First-principles data

compound & space group & theory & colour CIELAB (L*) & colour CIELAB (a*) & colour CIELAB (b*) & colour CIELAB (C*) \\
\hline
LaAtBr & Cmcm & r2SCAN+rVV10 & 44 & 5 & 2 & 5 \\
SrAg6In2 & P4/mmm & r²SCAN & 89 & 1 & 3 & 3 \\
Ca$_{2}$Ir$_{3}$AlSi$_{4}$ & P-4m2 & r²SCAN & 79 & 4 & 16 & 16 \\
Na2CaZnBi2 & Pmc21 & r2SCAN+rVV10 & 73 & 0.00 & -2 & 3 \\
La$_{2}$MgSn & Fm-3m & r²SCAN & 78 & 1 & -5 & 5 \\
Ti$_{2}$AgC & P6$_{3}$/mmc & r²SCAN & 72 & 2 & 3 & 3 \\
Mg$_{2}$In$_{6}$Ga & C2/m & r²SCAN & 94 & 0.00 & -1 & 1 \\
Ti2Rh5As & Pbam & r²SCAN & 80 & 1 & -5 & 5 \\
Sr$_{2}$PtAu$_{2}$ & C2/m & r²SCAN & 70 & 0.00 & -1 & 1 \\
AuTi$_{5}$N$_{4}$ & R-3m & r²SCAN & 81 & 1 & 10 & 10 \\
Y3Pt2AuZn3 & P-62m & r²SCAN & 77 & -8 & -1 & 8 \\
CaNiGe3 & I4mm & r²SCAN & 80 & -1 & -2 & 2 \\
YSc$_{2}$SiC & P4/mmm & r²SCAN & 72 & 0.00 & 2 & 2 \\
MnRuRhZn & F-43m & r²SCAN & 80 & 2 & 1 & 2 \\
Ba$_{2}$Pd$_{6}$InB & R-3m & r²SCAN & 78 & -1 & 4 & 4 \\
Sr$_{2}$PtGe & P2$_{1}$/m & r²SCAN & 69 & 6 & 9 & 11 \\
ScHf$_{2}$Si$_{2}$ & P4/mbm & r²SCAN & 76 & -1 & 6 & 6 \\
ScTaFe$_{2}$ & Fm-3m & r²SCAN & 77 & 1 & -1 & 1 \\
SrNi5Si3 & Cmcm & r²SCAN & 80 & 1 & 6 & 6 \\
SrPt$_{2}$AlSn & P2$_{1}$/m & r²SCAN & 81 & -2 & 11 & 11 \\
Ir$_{2}$Cu$_{2}$Zn$_{5}$ & P-1 & r²SCAN & 80 & -2 & 4 & 4 \\
Y5GeP4 & I4/m & r²SCAN & 63 & 2 & 1 & 2 \\
BiAlS2 & P3m1 & r2SCAN+rVV10 & 68 & -9 & -2 & 9 \\
Zr6AgAu & Pm-3 & r²SCAN & 86 & 0.00 & 6 & 6 \\
Ta$_{2}$Cr$_{3}$B$_{4}$ & P2$_{1}$/c & r²SCAN & 76 & 1 & 3 & 3 \\
CaYPt$_{10}$ & Pmmm & r²SCAN & 84 & 1 & 4 & 4 \\
NaHg$_{6}$F$_{12}$ & R-3 & r²SCAN & 17 & -3 & -15 & 15 \\
Ca2NiIr3 & R-3m & r²SCAN & 86 & 2 & 3 & 4 \\
AgAu$_{4}$Zn$_{4}$ & I4/m & r²SCAN & 88 & 0.00 & 4 & 4 \\
Ca$_{2}$RhSi & R3m & r2SCAN+rVV10 & 79 & 13 & 10 & 16 \\
SrAu$_{2}$Ga$_{5}$ & C2/m & r²SCAN & 86 & -1 & 0.00 & 1 \\
Fe$_{7}$Rh & Im-3m & r²SCAN & 79 & -2 & 2 & 3 \\